DFT results

HSE06 run on Ni₂CuIn₂ (P3̄m1) finished: density of states within about 0.4 eV of the Fermi energy = 0.373 states/eV per atom
HSE06 run on yttrium hexaboride (YB₆) (Pm3̄m), ruthenium incorporated on the yttrium sublattice, 1 out of 8 finished: density of states within about 0.4 eV of the Fermi energy = 0.086 states/eV per atom
MS-B86bl run on Sc₂ZrAl₆ (P6/mmm) finished: density of states within about 0.4 eV of the Fermi energy = 0.361 states/eV per atom
HSE06 run on CaYRh₂ (P4/mmm), neutral rhodium vacancy, 32 atoms/cell finished: density of states within about 0.4 eV of the Fermi energy = 0.304 states/eV per atom
rVV10 run on Hf₄VS₉Te (P3m1), neutral hafnium vacancy (site 3 of 4), 45 atoms/cell finished: density of states within about 0.4 eV of the Fermi energy = 0.250 states/eV per atom, spin polarisation near the Fermi level = 52.50 %, net spin magnetic moment per cell = 3.451 Bohr magnetons, maximum site-projected spin moment = 1.240 Bohr magnetons
r2SCAN run on Sr2InRh3Sn4 (P-4m2), neutral Sn vacancy (site 2 of 3), 30-atom cell finished: density of states within about 0.4 eV of the Fermi energy = 0.583 states/eV per atom
PBEsol run on CrPd₃Au₂ (P2/m), silver incorporated on the palladium sublattice (next to 6 Au, 2 Cr and 4 Pd), 1 out of 12 finished: density of states within about 0.4 eV of the Fermi energy = 0.828 states/eV per atom, net spin magnetic moment per cell = 0.000 Bohr magnetons, maximum site-projected spin moment = 3.258 Bohr magnetons
r2SCAN+rVV10 run on NbCo₃Ni₃Al (Amm2), gallium incorporated on the aluminum sublattice, 1 out of 4 finished: density of states within about 0.4 eV of the Fermi energy = 0.707 states/eV per atom, spin polarisation near the Fermi level = -43.88 %, net spin magnetic moment per cell = 15.21 Bohr magnetons, maximum site-projected spin moment = 1.446 Bohr magnetons
PBEsol run on Ag5Cu4 (I4mm) (remark: doubtful: it relaxed to a cell whose proportions differ from the given one's by over 8%) finished: density of states within about 0.4 eV of the Fermi energy = 0.289 states/eV per atom
HSE06 run on Mg₉InGa₂ (P4/mmm), germanium incorporated on the gallium sublattice, 1 out of 8 finished: density of states within about 0.4 eV of the Fermi energy = 0.345 states/eV per atom
r2SCAN run on K₂LiHgF₆ (Fm3̄m) finished: density of states within about 0.4 eV of the Fermi energy = 0.450 states/eV per atom
HSEsol run on Sr₂Cu₃ZnSn₄ (P4̄m2), neutral zinc antisite on the tin site (site 3 of 3), 30 atoms/cell finished: density of states within about 0.4 eV of the Fermi energy = 0.322 states/eV per atom
r2SCAN run on Ni₅GaBi (P4/mmm), neutral bismuth antisite on the nickel site (12-fold site), 28 atoms/cell finished: density of states within about 0.4 eV of the Fermi energy = 0.558 states/eV per atom
PBEsol run on D03-type V₃Al, neutral vanadium antisite on the aluminum site, 32 atoms/cell (remark: doubtful: the average over energy may be far from the value at the Fermi level itself, and can even change the other way) finished: density of states within about 0.4 eV of the Fermi energy = 1.122 states/eV per atom
HSE06 run on Mo₄C₃ (R3m), neutral molybdenum vacancy (site 1 of 4), 28 atoms/cell finished: density of states within about 0.4 eV of the Fermi energy = 0.432 states/eV per atom
r2SCAN run on La438 (La₄Ni₃O₈) (I4/mmm), phosphorus incorporated on the nickel sublattice (site 2 of 2), 1 out of 6 finished: density of states within about 0.4 eV of the Fermi energy = 0.142 states/eV per atom, spin polarisation near the Fermi level = 0.81 %, net spin magnetic moment per cell = 4.893 Bohr magnetons, maximum site-projected spin moment = 1.105 Bohr magnetons
r2SCAN run on Y₂RuPt₃Ga₄ (P4̄m2), neutral gallium vacancy (site 1 of 3), 30 atoms/cell finished: density of states within about 0.4 eV of the Fermi energy = 0.466 states/eV per atom
PBEsol run on Hf₆N₅ (C2/m) finished: density of states within about 0.4 eV of the Fermi energy = 0.341 states/eV per atom
HSE06 run on Sr₂In₂Bi₂As (C2/m), lead incorporated on the bismuth sublattice, 1 out of 8 finished: density of states within about 0.4 eV of the Fermi energy = 0.276 states/eV per atom
r2SCAN run on Hf5Te4 (I4/m), Sc substituting for Hf (13-fold site), 1 in 15 finished: density of states within about 0.4 eV of the Fermi energy = 0.584 states/eV per atom
LDA run on HfZrNb₂N₄ (C2/m), fluorine incorporated on the nitrogen sublattice (next to 2 Hf, 3 Nb and 1 Zr), 12.5% F doping finished: density of states within about 0.4 eV of the Fermi energy = 0.331 states/eV per atom
r2SCAN run on Zr₄ZnO₂ (P2₁/m), neutral zirconium antisite on the zinc site, 28 atoms/cell finished: density of states within about 0.4 eV of the Fermi energy = 0.486 states/eV per atom
r2SCAN run on Zr₇C₃N₄ (C2/m) finished: density of states within about 0.4 eV of the Fermi energy = 0.252 states/eV per atom
rev-vdW-DF2 run on PdCuZn₂ (P4/mmm) finished: density of states within about 0.4 eV of the Fermi energy = 0.329 states/eV per atom